Crystal	Space group	System	Method	Remark	Result
Mg2GeSiN4	Pmn21	-	r²SCAN	-	largest shear thickness coupling k2 8.2 %; largest clamped film e31f 1.20 C/m²; largest harvesting figure 16.8 GPa
AgNbO3	Pm-3m	electrons	HSE06 + SOC	-	Seebeck coefficient at 900 K (doping 1e+18 per cm³) -723 μV/K; Seebeck coefficient at 900 K (doping 1e+19 per cm³) -525 μV/K; Seebeck coefficient at 900 K (doping 1e+20 per cm³) -328 μV/K; Seebeck coefficient at 900 K (doping 1e+21 per cm³) -140 μV/K
Li<sub>2</sub>Pd	P6/mmm, no. 191	-	r2SCAN + SOC	The undoped crystal's own electrons and holes change the coefficient by 10 μV/K or more up to 10²¹ per cm³ at 300 K, up to 10²¹ at 600 K and up to 10²¹ at 900 K, and the second set's often at heavier doping and lower temperature too. Those values, of which some even have their sign reversed, hang on the overlap, and on giving electrons and holes the same relaxation time. HSE06 gives these bands no gap	undoped carriers of each sign (300 K) 9.2e+21 per cm³; undoped carriers of each sign (600 K) 9.2e+21 per cm³; undoped carriers of each sign (900 K) 9.2e+21 per cm³
MgNH	P6/m, no. 175	-	r²SCAN	-	rms displacement at 298 K (Mg, c) 0.092 Å; rms displacement at 298 K (Mg, perpendicular to c) 0.108 Å; rms displacement at 298 K (N, c) 0.096 Å; rms displacement at 298 K (N, perpendicular to c) 0.102 Å; rms displacement at 298 K (H, c) 0.282 Å; rms displacement at 298 K (H, perpendicular to c) 0.167 Å
half-Heusler TiPdSn	-	-	r²SCAN	-	strongest Raman line 218 cm-1; strongest Raman line percent of area 71; strongest Raman line efficiency 18000 ×10⁻⁹ per cm per sr; total Raman efficiency 25000 ×10⁻⁹ per cm per sr; mean electronic permittivity 21.70
KGdGeS<sub>4</sub>	P2<sub>1</sub>, no. 4	-	r2SCAN+rVV10 and HSE06	-	static permittivity 9.4
NaMnAs	P4/nmm	-	r²SCAN	-	vibrational free energy (50 K) 29 meV/atom; vibrational free energy (100 K) 25 meV/atom; vibrational free energy (200 K) 6 meV/atom; vibrational free energy (298 K) -25 meV/atom; vibrational free energy (600 K) -161 meV/atom; vibrational free energy (1000 K) -402 meV/atom
V<sub>5</sub>SiB<sub>2</sub>	I4/mcm, no. 140	-	r²SCAN	-	resistivity at 300 K (a) 24 μΩ cm; resistivity at 300 K (c) 20 μΩ cm
TiRuIrAl	F-43m, no. 216	-	r²SCAN	-	highest phonon frequency 428 cm-1; highest longitudinal phonon frequency at gamma 347 cm-1; mean phonon frequency 235 cm-1; Debye temperature of the mean phonon frequency 450 K; widest phonon gap 20 cm-1; zero point energy 43.7 meV/atom
Ba2PtTiO6	Fm-3m	at 600 K	r²SCAN	-	frequency below which heat is carried (50%) 74 cm-1; frequency below which heat is carried (90%) 243 cm-1
MnSbSe<sub>4</sub>	P2/m, no. 10	-	r2SCAN+rVV10	-	rms displacement along one axis at 0 K (Mn) 0.044 Å; rms displacement along one axis at 0 K (Sb) 0.039 Å; rms displacement along one axis at 0 K (Se) 0.044 Å
CrGeTe<sub>3</sub>	R-3, no. 148	300 K	r2SCAN+rVV10	-	frequency below which heat is carried in 100 nm grains (50%) 46 cm-1; frequency below which heat is carried in 100 nm grains (90%) 78 cm-1
MgTe	P6<sub>3</sub>/m, no. 176	-	r2SCAN+rVV10	-	vibrational free energy (50 K) 27 meV/atom; vibrational free energy (100 K) 21 meV/atom; vibrational free energy (200 K) -4 meV/atom; vibrational free energy (298 K) -40 meV/atom; vibrational free energy (600 K) -192 meV/atom; vibrational free energy (1000 K) -453 meV/atom
Zn<sub>3</sub>BeSe<sub>4</sub>	P-43m, no. 215	300 K	r²SCAN	-	frequency below which heat is carried (50%) 54 cm-1; frequency below which heat is carried (90%) 96 cm-1
Sr<sub>3</sub>Zn<sub>2</sub>P<sub>4</sub>	C2/m, no. 12	-	r²SCAN	-	mean on site force constant (Sr) 78 N/m; mean on site force constant (Zn) 80 N/m; mean on site force constant (P) 109 N/m
MgBeSi<sub>2</sub>As<sub>4</sub>	I-4, no. 82	-	r2SCAN + SOC	-	undoped conductivity over relaxation time (a, 900 K) 0.0016 ×10¹⁸ per Ω m s; undoped conductivity over relaxation time (c, 900 K) 0.0013 ×10¹⁸ per Ω m s
C<sub>12</sub>H<sub>18</sub>BaN<sub>8</sub>O<sub>10</sub>	C2, no. 5	holes	r2SCAN + SOC	-	Seebeck coefficient at 900 K (doping 1e+18 per cm³) 759 μV/K; Seebeck coefficient at 900 K (doping 1e+19 per cm³) 561 μV/K; Seebeck coefficient at 900 K (doping 1e+20 per cm³) 361 μV/K; Seebeck coefficient at 900 K (doping 1e+21 per cm³) 153 μV/K
Cu2ZnSiTe2Se2	C2	-	r²SCAN	-	refractive indices for light polarised (along c) 3.068; refractive indices for light polarised (along b) 3.088; refractive indices for light polarised (at θ = 65° from z and φ = 0° from x) 3.215
Ag6TaNbS8	P-4m2	-	r2SCAN and r2SCAN+rVV10	-	highest polar longitudinal frequency 395 cm-1
LaBi<sub>5</sub>O<sub>9</sub>	Cm, no. 8	holes	HSE06 + SOC	-	Seebeck coefficient at 900 K (doping 1e+18 per cm³) 734 μV/K; Seebeck coefficient at 900 K (doping 1e+19 per cm³) 536 μV/K; Seebeck coefficient at 900 K (doping 1e+20 per cm³) 336 μV/K; Seebeck coefficient at 900 K (doping 1e+21 per cm³) 126 μV/K
GaIrS<sub>3</sub>	P2<sub>1</sub>/m, no. 11	300 K	r2SCAN+rVV10	-	lattice thermal conductivity (a) 13 W/(m K); lattice thermal conductivity (b) 34 W/(m K); lattice thermal conductivity (c) 2.1 W/(m K)
Zn<sub>3</sub>Mo<sub>2</sub>O<sub>9</sub>	P2<sub>1</sub>/m, no. 11	-	r²SCAN	-	electronic permittivity 3.49; ionic permittivity 5.36; refractive index 1.87; birefringence 0.052; reflectance below the gap 0.092; electronic polarisability 22.2 Å³ per formula unit
Ca<sub>2</sub>YSbO<sub>6</sub>	Pc, no. 7	-	r²SCAN	-	electron Frohlich coupling 2.62; electron polaron binding 150 meV; electron polaron mass 0.87 m_e; mean longitudinal polar phonon 55 meV
BaAg<sub>2</sub>SnS<sub>4</sub>	I222, no. 23	-	r²SCAN	-	Frohlich binding (hole) 33 meV; Frohlich binding (electron) 27 meV